Simulation summary

Q: What does r2SCAN give for Pt-site Fe at the energy barrier top for 1/6[11-2] shear on (111) in platinum (space group Fm-3m) (remark: not checked against measurements; this method probably overstates the magnetism)?
A: The ΔE_seg (site adjacent to the fault plane, nearest position, negative = segregation favored) is 0.053 eV, the E_seg at the most stable site near the fault, negative for binding is -0.034 eV and the Δγ per 1% of sites (dilute random solution estimate) is -2.6 mJ/m².

Task: estimate the r2SCAN result for Mn_Zn at the (11-20) prismatic stacking fault in zinc(II) oxide (space group P63mc) (with a shift of 1/2[1-101], charge 0) (remark: not checked against measurements).
Answer: ΔE_seg (site adjacent to the fault plane, nearest position, negative = segregation favored) -0.072 eV

Q: What does r2SCAN give for Ru-site Nb at the energy barrier top for 1/3[-12-10] shear on (10-10) in ruthenium metal (space group P63/mmc) (remark: not checked against measurements; the reference site may not be converged)?
A: The ΔE_seg (site adjacent to the fault plane, nearest position, negative = segregation favored) is -0.589 eV.

Task: estimate the PBEsol on r2SCAN geometries result for Co_Al at the (111) APB in scandium trialuminide (space group Pm-3m) (with a shift of 1/2[1-10]) (remark: not checked against measurements; this method finds another magnetic state).
Answer: ΔE_seg (site adjacent to the fault plane, nearest position, negative = segregation favored) 0.216 eV and E_seg at the most stable site near the fault, negative for binding -0.028 eV

Task: estimate the PBEsol on rescaled r2SCAN geometries (VASP) result for Tl_Si at a triple Shockley stacking fault (3SSF) of type (5,3) on (0001) in carborundum (space group P63mc) (4H polytype, Zhdanov numbers counted towards the Si face, charge -1) (remark: not checked against measurements; uncertain by about 0.01 eV from the potential step across the fault).
Answer: segregation energy (on the site nearest the fault plane, negative if bound, from the bulk's hexagonal site, from the side of the polar fault on which the guest's energy is lower) 0.127 eV and segregation energy (on the lowest site near the fault, negative if bound, from the bulk's hexagonal site, from the side of the polar fault on which the guest's energy is lower) 0.052 eV

Task: estimate the PBEsol on r2SCAN geometries result for Ni on Ti's site at the stacking fault on (001) in TiSi2 (space group Fddd) (with a shift of 1/4[110], axes b < a < c) (remark: not checked against measurements).
Answer: ΔE_seg (site adjacent to the fault plane, nearest position, negative = segregation favored) -0.149 eV and E_seg at the most stable site near the fault, negative for binding -0.165 eV

Q: What does r2SCAN+rVV10 on rescaled rev-vdW-DF2 geometries give for the CoSi(100) slab with one Mg atom substituted at the Co site 0.1 Å below its Co/Si-terminated surface (Mg relaxes off the site) (remark: the same calculation in rev-vdW-DF2 missed its lab check on pure metals; the slab may have a lower magnetic state)?
A: The segregation energy relative to the equivalent site 4.3 Å below the surface (negative if this site is favored) is -2.24 eV.

Task: estimate the r2SCAN result for Cu-site Ni at the (111) ESF in copper (space group Fm-3m) (remark: not checked against measurements).
Answer: ΔE_seg (site adjacent to the fault plane, nearest position, negative = segregation favored) 0.015 eV and E_seg at the most stable site near the fault, negative for binding 0.007 eV